Simulation summary

Formula, Space group, Theory, Remark, Electron effective mass m* [mₑ]
trigonal ordered Hg0.25Zn0.75S0.75Te0.25, P3m1, r2SCAN, doubtful: the gap is so narrow that the bands may be inverted, 0.11
tetragonal BeZnSi2As4, I-4, PBEsol, doubtful, 0.30
monoclinic KGeF2I, P2_1/m, LDA, doubtful, 0.34
tetragonal Rb2TeCl4I2, I4/m, HSE06, -, 0.75
monoclinic BaCuSbSe3, P2_1/m, r2SCAN, -, 0.29
MgOsO4, Cmmm, MS-B86bl, doubtful: the gap is so narrow that the bands may be inverted, 3.38
monoclinic HgMg2S2Se, Cm, r2SCAN, -, 0.16
Na3LiO4, Cm, TASK, -, 1.34